First-principles data

bare rutile TiO2(110), etch step PF3(g) → F (on 1 Ti) + PF2 (on 1 O and 1 Ti) (PF3 breaking its P-F bond), 1.15 nm² cell
functional: transition-state theory on rev-vdW-DF2//r2SCAN+rVV10
remark: not checked against measurements; sensitive to the slab's thickness
log10 of the rate per vacant site in s⁻¹ for barrier crossing from the gas phase, 1 Torr and 25 °C: -5.3
log10 of the rate per vacant site in s⁻¹ for barrier crossing from the gas phase, 1 Torr and 250 °C: -2.5
log10 of the rate per vacant site in s⁻¹ for barrier crossing from the gas phase, 1 Torr and 600 °C: -0.8
log10 k (k in s⁻¹) at 25 °C, starting from the adsorbed state: -1.3
log10 k (k in s⁻¹) at 250 °C, starting from the adsorbed state: 4.5
log10 k (k in s⁻¹) at 600 °C, starting from the adsorbed state: 7.6

amorphous indium gallium zinc oxide with an atomic ratio of In:Ga:Zn = 3:2:1, H that isn't a hydroxyl's at an O vacancy holding one H (charge 0; with one electron trapped on metals)
functional: DFT-r2SCAN
remark: not checked against measurements; a learned potential made the glass; such forms are almost never the stable ones; most sites may ionize in a larger cell
average isotropic ¹H hyperfine coupling constant over 7 sites: 102 MHz
A$_{iso}$(¹H) (min. of 7 sites): 5 MHz
highest isotropic hyperfine constant a$_{iso}$ of ¹H across 7 sites: 302 MHz
1σ scatter of the ¹H Fermi contact coupling over 7 sites: 98 MHz

perovskite cell of 4 SrTiO$_3$ units with 1 of its strontium atoms replaced by barium, (001) film at 0% biaxial strain, space group Pm, pseudocubic axes a ≤ b, single domain at 0 K and fixed strain
functional: DFT-PBEsol
remark: the same calculation in r2SCAN+rVV10 missed its lab check; for one orientation of the dopants; seems to include a switch that may be irreversible; the cell is polar, so this may be a frozen ferroelectric's response; omits the quantum motion that keeps real SrTiO3 non-polar
effective dielectric constant perpendicular to the film plane over a ±1 MV/cm field range: 267
field-induced polarization perpendicular to the film at 1 MV/cm, for the stiffer field polarity: 9.69 μC cm⁻²
stored energy density U (E = 1 MV/cm, out of plane, stiffer polarity): 4.06 J/cm³

vacancy-compensated Mg-doped Pca2₁ ZrO$_2$, Mg on 3.12% of cation sites and vacancies on 1.56% of O sites, (111) film, ε$_{xx}$ = ε$_{yy}$ = 0%, single SQS cell (Zr$_{31}$MgO$_{63}$)
functional: r2SCAN+rVV10
Born effective charge Z* of Mg (average): 2.28 e
Born effective charge Z* of Zr (average): 5.34 e
Born effective charge Z* of O (average): -2.66 e

aqueous Ge(SiH$_3$)(OH)$_2$-SiH$_3$ + F⁻ reaction (Ge–Si cleavage, SiGe cluster model), extra explicit waters: 2, etchant: 1 M, mechanism: associative
functional: PBE0-D3(BJ)/SMD//B3LYP-D4
remark: this method missed its lab check; ωB97M-V's barriers for Ge and SiGe are far above those from measured etch rates
largest free energy barrier at 25 °C measured from the reactants or any preceding minimum: 108.5 kJ mol⁻¹
common logarithm of the transition-state theory (TST) rate per bond per second in 1 molar etchant at 25 °C: -6.2

PdHg (#198), r2SCAN-relaxed structure
functional: DFT-PBEsol
ρ₀ × λ, isotropic constant electron mean free path: 12.9 ×10⁻¹⁶ Ω m²

pristine Mo(110), ordered monolayer of the carboxylic acid C13H10O2 (R-COOH → RCOO* + ½ H2, R = biphenyl-4-yl), molecules packed at 3.58 per nm², 1 to a cell
functional: rev-vdW-DF2
remark: a carboxylate has bent over, and binds through its carbon too
mean molecule–substrate bond count: 6 per molecule
mean molecule–substrate oxygen–molybdenum bond distance: 2.17 Å
mean molecule–substrate carbon–molybdenum bond distance: 2.46 Å

2L WSe$_2$ (3R, AbA/BcB), under 4 GPa of vertical compressive stress, atomic planes lettered upward, capitals mark anions
functional: DFT (LDA)
remark: not checked against measurements
vertical distance between the nearest atomic planes of adjacent layers: 2.763 Å
electrostatic potential jump from the vacuum below to the vacuum above: -115.7 mV
ω$_{shear}$ (rigid layers): 25.4 cm⁻¹
rigid-layer breathing mode frequency: 42.4 cm⁻¹
energy separation of the two uppermost valence bands at the K point: 144 meV
atom-averaged electrostatic potential of the upper layer minus that of the lower layer: -110.9 mV